{"compound": "gas-phase reaction Ru(cod)(CO)₂ + CH₄ → RuH(CH₃)(cod)(CO)₂", "system": "cod: 1,5-cyclooctadiene", "method": "PW6B95-D3(BJ)//ωB97X-D3(BJ)", "remark": "the same calculation in ωB97M-V missed its lab check on activation energies", "activation enthalpy at 298 K relative to the separated reactants on the singlet surface [kJ/mol]": 75.8}